First-principles data

We ran PBEsol+DMFT at 600 K with J = 0 eV and a fixed double counting, paramagnetic on Co2Ni (Fd-3m) (j: 0.0, double counting: fixed, bands: pbesol, kelvin: 600) and found that its DMFT bandgap Eg in the PM phase is 0.0 eV, its m*/m_DFT from DMFT is 1.88, its DMFT electronic specific heat coefficient per formula unit is 63.6 mJ/(mol K²), its largest long-time local moment (z component, paramagnetic DMFT) is 0.39 μ_B and its largest instantaneous local magnetic moment along one axis from DMFT is 1.32 μ_B.
When cubic Cu3Ni (Pm-3m, cubic) is calculated with PBEsol+DMFT at 600 K with a fixed double counting, paramagnetic, the DMFT bandgap Eg in the PM phase is 0.0 eV, the m*/m_DFT from DMFT is 1.30, the DMFT electronic specific heat coefficient per formula unit is 5.6 mJ/(mol K²), the largest instantaneous local magnetic moment along one axis from DMFT is 0.95 μ_B and the largest long-time local moment (z component, paramagnetic DMFT) is 0.10 μ_B. In the lab, Cu0.75Ni0.25 (alloy, Fm-3m) shows a band gap of 0 eV (metallic, no gap).
When orthorhombic VSc2N3 (Immm, orthorhombic) (double counting: fixed, bands: pbesol, kelvin: 600) is calculated with PBEsol+DMFT at 600 K with a fixed double counting, paramagnetic, the DMFT bandgap Eg in the PM phase is 0.0 eV, the m*/m_DFT from DMFT is 1.97, the DMFT electronic specific heat coefficient per formula unit is 14.4 mJ/(mol K²), the largest long-time local moment (z component, paramagnetic DMFT) is 0.89 μ_B and the largest instantaneous local magnetic moment along one axis from DMFT is 1.89 μ_B.
We ran r²SCAN+DMFT at 600 K with J = 0.3 eV and a fixed double counting, paramagnetic on trigonal Mo6VMg3Li2N12 (P-31m, trigonal) (j: 0.3, double counting: fixed, bands: r2scan, kelvin: 600) and found that its DMFT bandgap Eg in the PM phase is 0.0 eV, its largest long-time local moment (z component, paramagnetic DMFT) is 0.80 μ_B and its largest instantaneous local magnetic moment along one axis from DMFT is 1.65 μ_B.
When Sc2MgFe (I4/mmm) (double counting: fixed, bands: r2scan, kelvin: 600) is calculated with r²SCAN+DMFT at 600 K with a fixed double counting, paramagnetic, the DMFT bandgap Eg in the PM phase is 0.0 eV, the m*/m_DFT from DMFT is 1.20, the DMFT electronic specific heat coefficient per formula unit is 11.3 mJ/(mol K²), the largest long-time local moment (z component, paramagnetic DMFT) is 0.50 μ_B and the largest instantaneous local magnetic moment along one axis from DMFT is 1.75 μ_B.
We ran PBEsol+DMFT at 600 K with a fixed double counting, paramagnetic on YFeAl2 (Cmcm) (double counting: fixed, bands: pbesol, kelvin: 600) and found that its DMFT bandgap Eg in the PM phase is 0.0 eV, its m*/m_DFT from DMFT is 1.81, its DMFT electronic specific heat coefficient per formula unit is 21.5 mJ/(mol K²), its largest long-time local moment (z component, paramagnetic DMFT) is 1.02 μ_B and its largest instantaneous local magnetic moment along one axis from DMFT is 1.96 μ_B.
We ran PBEsol+DMFT at 600 K with a fixed double counting, paramagnetic on Fe2B7 (Pbam) and found that its DMFT bandgap Eg in the PM phase is 0.0 eV, its m*/m_DFT from DMFT is 1.51, its DMFT electronic specific heat coefficient per formula unit is 18.6 mJ/(mol K²), its largest instantaneous local magnetic moment along one axis from DMFT is 1.74 μ_B and its largest long-time local moment (z component, paramagnetic DMFT) is 0.41 μ_B.
When cubic AlRuMnV (F-43m, cubic) (double counting: fixed, bands: r2scan, kelvin: 600) is calculated with r²SCAN+DMFT at 600 K with a fixed double counting, paramagnetic, the DMFT bandgap Eg in the PM phase is 0.0 eV, the largest long-time local moment (z component, paramagnetic DMFT) is 0.75 μ_B and the largest instantaneous local magnetic moment along one axis from DMFT is 2.05 μ_B.
We ran r²SCAN+DMFT at 600 K, paramagnetic on tetragonal Nb6CrO4 (P4/mmm, tetragonal) (double counting: following, bands: r2scan, kelvin: 600) and found that its DMFT bandgap Eg in the PM phase is 0.0 eV, its largest long-time local moment (z component, paramagnetic DMFT) is 1.32 μ_B and its largest instantaneous local magnetic moment along one axis from DMFT is 2.41 μ_B.
When cubic Pd4TiMg3SbTe3 (P-43m, cubic) (double counting: fixed, bands: pbesol, kelvin: 600) is calculated with PBEsol+DMFT at 600 K with a fixed double counting, paramagnetic, the DMFT bandgap Eg in the PM phase is 0.0 eV, the m*/m_DFT from DMFT is 1.70, the DMFT electronic specific heat coefficient per formula unit is 21.5 mJ/(mol K²), the largest long-time local moment (z component, paramagnetic DMFT) is 1.00 μ_B and the largest instantaneous local magnetic moment along one axis from DMFT is 1.78 μ_B.
When tetragonal Sn3Pd4Co2Sc3 (I4/mmm, tetragonal) (double counting: fixed, bands: r2scan, kelvin: 600) is calculated with r²SCAN+DMFT at 600 K with a fixed double counting, paramagnetic, the DMFT bandgap Eg in the PM phase is 0.0 eV, the largest long-time local moment (z component, paramagnetic DMFT) is 0.53 μ_B and the largest instantaneous local magnetic moment along one axis from DMFT is 1.42 μ_B.
We ran r²SCAN+DMFT at 600 K with a fixed double counting, paramagnetic on tetragonal Ga4Cr2Lu (I4/mmm, tetragonal) (double counting: fixed, bands: r2scan, kelvin: 600) and found that its DMFT bandgap Eg in the PM phase is 0.0 eV, its m*/m_DFT from DMFT is 1.46, its DMFT electronic specific heat coefficient per formula unit is 15.0 mJ/(mol K²), its largest long-time local moment (z component, paramagnetic DMFT) is 0.46 μ_B and its largest instantaneous local magnetic moment along one axis from DMFT is 2.03 μ_B.
When Co3Ni4Cu (P4/mmm) (double counting: fixed, bands: r2scan, kelvin: 600) is calculated with r²SCAN+DMFT at 600 K with a fixed double counting, paramagnetic, the DMFT bandgap Eg in the PM phase is 0.0 eV, the largest long-time local moment (z component, paramagnetic DMFT) is 0.85 μ_B and the largest instantaneous local magnetic moment along one axis from DMFT is 1.60 μ_B.
We ran r²SCAN+DMFT at 600 K with a fixed double counting, paramagnetic on tetragonal Fe4BaAs4 (P4/mmm, tetragonal) (double counting: fixed, bands: r2scan, kelvin: 600) and found that its DMFT bandgap Eg in the PM phase is 0.0 eV, its largest long-time local moment (z component, paramagnetic DMFT) is 0.60 μ_B and its largest instantaneous local magnetic moment along one axis from DMFT is 1.85 μ_B.
We ran PBEsol+DMFT at 600 K with a fixed double counting, paramagnetic on V3Mn4Ga (R3) and found that its DMFT bandgap Eg in the PM phase is 0.0 eV, its m*/m_DFT from DMFT is 2.20, its DMFT electronic specific heat coefficient per formula unit is 58.0 mJ/(mol K²), its largest instantaneous local magnetic moment along one axis from DMFT is 2.66 μ_B and its largest long-time local moment (z component, paramagnetic DMFT) is 1.70 μ_B.
When V11Mn8Al5 (P4/mmm) is calculated with r²SCAN+DMFT at 600 K with a fixed double counting, paramagnetic, the DMFT bandgap Eg in the PM phase is 0.0 eV, the largest instantaneous local magnetic moment along one axis from DMFT is 2.27 μ_B and the largest long-time local moment (z component, paramagnetic DMFT) is 1.12 μ_B.
When V4PdGa3 (P-4m2) (double counting: fixed, bands: pbesol, kelvin: 600) is calculated with PBEsol+DMFT at 600 K with a fixed double counting, paramagnetic, the DMFT bandgap Eg in the PM phase is 0.0 eV, the m*/m_DFT from DMFT is 1.38, the DMFT electronic specific heat coefficient per formula unit is 27.1 mJ/(mol K²), the largest long-time local moment (z component, paramagnetic DMFT) is 0.36 μ_B and the largest instantaneous local magnetic moment along one axis from DMFT is 1.91 μ_B.
We ran r²SCAN+DMFT at 600 K with a fixed double counting, paramagnetic on tetragonal CoNiCu4K2S5 (I-4m2, tetragonal) (double counting: fixed, bands: r2scan, kelvin: 600) and found that its DMFT bandgap Eg in the PM phase is 0.0 eV, its largest long-time local moment (z component, paramagnetic DMFT) is 1.09 μ_B and its largest instantaneous local magnetic moment along one axis from DMFT is 1.70 μ_B.
When tetragonal Cr4ScLuSi4 (P4/mmm, tetragonal) (double counting: fixed, bands: pbesol, kelvin: 600) is calculated with PBEsol+DMFT at 600 K with a fixed double counting, paramagnetic, the DMFT bandgap Eg in the PM phase is 0.0 eV, the m*/m_DFT from DMFT is 2.07, the DMFT electronic specific heat coefficient per formula unit is 72.7 mJ/(mol K²), the largest long-time local moment (z component, paramagnetic DMFT) is 1.03 μ_B and the largest instantaneous local magnetic moment along one axis from DMFT is 2.22 μ_B.
We ran PBEsol+DMFT at 600 K with a fixed double counting, paramagnetic on Pd9Pb (P4/mmm) (double counting: fixed, bands: pbesol, kelvin: 600) and found that its DMFT bandgap Eg in the PM phase is 0.0 eV, its m*/m_DFT from DMFT is 1.20, its DMFT electronic specific heat coefficient per formula unit is 29.6 mJ/(mol K²), its largest long-time local moment (z component, paramagnetic DMFT) is 0.10 μ_B and its largest instantaneous local magnetic moment along one axis from DMFT is 0.75 μ_B.
When CaCo3O6 (Cmcm) (double counting: following, bands: pbesol, kelvin: 600) is calculated with PBEsol+DMFT at 600 K with no U on the anions, paramagnetic, the DMFT bandgap Eg in the PM phase is 0.0 eV, the m*/m_DFT from DMFT is 1.39, the DMFT electronic specific heat coefficient per formula unit is 28.7 mJ/(mol K²), the largest long-time local moment (z component, paramagnetic DMFT) is 0.29 μ_B and the largest instantaneous local magnetic moment along one axis from DMFT is 1.27 μ_B.
We ran PBEsol+DMFT at 600 K with a fixed double counting, paramagnetic on HfTi2C3 (Immm) and found that its DMFT bandgap Eg in the PM phase is 0.0 eV, its m*/m_DFT from DMFT is 1.03, its DMFT electronic specific heat coefficient per formula unit is 2.2 mJ/(mol K²), its instantaneous on-site magnetic moment m_inst (DMFT) is 1.48 μ_B and its local magnetic moment at long times in dynamical mean-field theory is 0.03 μ_B.
When orthorhombic Mn4Cr2GeSiC2 (Amm2, orthorhombic) is calculated with r²SCAN+DMFT at 600 K with a fixed double counting, paramagnetic, the DMFT bandgap Eg in the PM phase is 0.0 eV, the instantaneous on-site magnetic moment m_inst (DMFT) is 2.92 μ_B and the local magnetic moment at long times in dynamical mean-field theory is 2.42 μ_B.
We ran PBEsol+DMFT at 600 K with a fixed double counting, paramagnetic on VPd5 (I41/amd) (double counting: fixed, bands: pbesol, kelvin: 600) and found that its DMFT bandgap Eg in the PM phase is 0.0 eV, its m*/m_DFT from DMFT is 1.72, its DMFT electronic specific heat coefficient per formula unit is 29.7 mJ/(mol K²), its largest long-time local moment (z component, paramagnetic DMFT) is 1.12 μ_B and its largest instantaneous local magnetic moment along one axis from DMFT is 2.17 μ_B.